Crystal	Symmetry	System	Method	Remark	Result
Fe-Pt-Au compound Fe₂PtAu	P4/mmm, No. 123	-	DFT-HSE06	doubtful: it includes the strain energy of another functional's geometry	E_form -0.26 eV per atom
FeAl₆Si₂ (iron aluminum silicide)	P6̄2m, No. 189	-	r2SCAN+SOC	-	mean density of states in a window of roughly ±0.4 eV centred on EF 0.347 states/eV per atom
ordered Hf₀.₅Ti₀.₅Au	C2/m, No. 12	-	DFT (LDA)	-	magnetic moment 0.25 μB per atom
La-Y-Ga compound LaY₃Ga₄	P4/mmm, No. 123	Al dopant on a Ga site (Al_Ga), 1 in 16	DFT-PBEsol	-	substitutional energy 0.46 eV
In-Ga-Bi compound In₆GaBi₂	C2/m, No. 12	(100) facet, 9.2 Å film	DFT-r2SCAN	-	mean density of states in a window of roughly ±0.2 eV centred on EF 0.481 states/eV per atom
Ti-Ni compound Ti₃Ni₄	R3̄, No. 148	Lu dopant on a Ti site (Lu_Ti), 1 in 12	DFT-PBEsol	-	mean density of states in a window of roughly ±0.4 eV centred on EF 0.838 states/eV per atom
BaAgBiS₃ (barium silver bismuth sulfide)	P2₁/m, No. 11	-	DFT-r2SCAN	doubtful	hole eff. mass (directional harmonic avg.) 1.543 mₑ
Zn-Sn-Bi compound ZnSn₂Bi	R3m, No. 160	-	PET-MAD-S 1.6 (machine-learned potential)	-	mean atomic volume 27.1 Å3/atom
TaGaOCl₄	C2, No. 5	free-standing 2D crystal, 2 layers	r2SCAN+rVV10	-	CBM depth below vacuum 5.03 eV
LN-type ZnTiO₃	-	Be dopant on a Zn site (Be_Zn), 1 in 8	vdW-DF2	doubtful: it includes the strain energy of another functional's geometry	substitutional energy -2.11 eV
YSi2	-	(110) film, about 8 Å thick, with Lu for the outermost Y	HISS+SOC	-	computed E_gap 0.00 eV
CrB₂ (chromium boride)	P6₃/mmc, No. 194	-	DFT-r2SCAN	-	mean density of states in a window of roughly ±0.4 eV centred on EF 0.354 states/eV per atom